Computed values

r²SCAN gives an O atom (bonded to 1 In and 2 Ga; 2.31 Å from the defect) at an O vacancy (charge +2; the missing O was bonded to 1 In, 1 Ga and 1 Zn; nearest metals Zn at 2.0 Å, Ga at 2.3 Å, In at 2.5 Å, Ga at 3.1 Å and Ga at 3.3 Å) in amorphous form of InGaZnO4 (remark: such values missed their lab check; a learned potential made the glass) a ¹⁷O C_Q of 5.88 MHz and an electric-field-gradient (EFG) asymmetry η of 0.16.
r²SCAN gives S on Si's site next to interstitial N in diamond cubic Si (Fd-3m) (charge +1) (remark: such values missed their lab check; one k-point can split like atoms by about 0.3 eV; the frozen core may make Si's shifts 10 to 20% too large) an initial-state Si 2p core-level binding energy shift relative to the pristine crystal for an atom 1.2 Å from the defect center of 0.47 eV, an initial-state Si 2p core-level binding energy shift relative to the pristine crystal for an atom 1.8 Å from the defect center of 0.09 eV, a Si 2p ΔBE (initial state, defective minus perfect crystal, 2-atom average at 3.0 Å from the defect center) of 0.14 eV, an initial-state ΔE_B(Si 2p) w.r.t. perfect crystal (avg. of 2 atoms at r = 3.4 Å from defect center, lower-valued of 2 site types at this r) of 0.05 eV, an initial-state Si 2p core-level binding energy shift relative to the pristine crystal, averaged over 2 atoms at 3.4 Å from the defect center (higher value of 2 inequivalent site types at that distance) of 1.23 eV and an initial-state Si 2p core-level binding energy shift relative to the pristine crystal for an atom 4.0 Å from the defect center of 0.23 eV.
r2SCAN-D4//ωB97X-D3(BJ) predicts that gaseous V(O)H (name: hydridooxovanadium) (remark: the singlet is spin-contaminated, so the true gap is probably about twice this) has a singlet–triplet electronic energy gap (E_S − E_T) of 0.26 eV.
r2SCAN+rVV10 gives the reaction O-H* + Ru(tmm)(CO)3 → O-Ru(CO)3(tmm·H)* (Ru(tmm)(CO)3 = tricarbonyl(trimethylenemethane)ruthenium) at a full inhibitor layer of butanoic acid (bound by nPrCOOH + OH* → C4H7O2* + H2O; 3.4 per nm²), less one molecule per cell, on amorphous SiO2 with 4.1 OH per 100 Å² of surface (1.45 nm² of surface per supercell) (remark: not checked against measurements; an unconfirmed saddle; one patch of a glass that a learned potential made; the slab has a lower form) an energy of the transition state with respect to the separated reactants of 0.46 eV, an activation energy E_a referenced to the adsorbed state of 1.08 eV and a ΔE_TS = E_TS(with inhibitor) − E_TS(without inhibitor), best site on each surface of 0.29 eV.